Computed values

With r2SCAN+rVV10, we obtain for monoclinic strontium actinium silver telluride SrAcAgTe3 in P21/m an average Bader volume of Ag of 22.3 Å^3, an average Bader volume of Sr of 21.1 Å^3, an average Bader volume of Ac of 26.8 Å^3 and an average Bader volume of Te of 47.1 Å^3.
Calculations on tetragonal AgCuInGaSe4 in I-4 with r2SCAN+rVV10 yield a 5p orbital population per In atom (occupied states) of 1.5, a 4s orbital population per Ga atom (occupied states) of 1.0, a normalized first moment of the occupied Ga 4s projected density of states about the VBM of -7.88 eV, a 4p orbital population per Ga atom (occupied states) of 1.7, a 4p orbital population per Se atom (occupied states) of 4.6 and a normalized first moment of the occupied Se 4p projected density of states about the VBM of -3.46 eV.
With HSE06, we obtain for rhombohedral rubidium cadmium tin bromide Rb2CdSnBr6 in R-3 a theoretical band gap of 2.3 eV.
With r2SCAN+rVV10, we obtain for orthorhombic Ca7As3N2 in Cmmm a d_NN(Ca–N) of 2.30 Å and a d_NN(Ca–As) of 3.09 Å.
With r²SCAN, we obtain for tetragonal calcium indium silicide Ca5InSi2 in I4/mcm a compression modulus of 38 GPa.
With r2SCAN+rVV10, we obtain for monoclinic potassium yttrium plutonium selenide K3YPu2Se6 in C2/m an average volume per atom of 30 Å³ per atom.
With r²SCAN, we obtain for Cs2Na2BaF7 in C2/m an abs(C_Q) for Na of 1.74 MHz, a frequency of the uppermost Na NQR line of 0.942 MHz, a barium electric field gradient (V_zz) of 9.21 ×10²¹ V/m², a η_Q(Ba) of 0.27, an abs(C_Q) for Ba of 52.5 MHz and a frequency of the uppermost Ba NQR line of 26.6 MHz.
Calculations on thiospinel MnSc2S4 with r²SCAN yield a pressure derivative of the band gap of -33.6 meV/GPa, a theoretical slope of E_g versus the natural logarithm of volume of 2.57 eV, a theoretical dE_g^dir/d ln V of 2.57 eV, a d ln M/d ln V of 0.08 and a bulk modulus (K) of 76.5 GPa.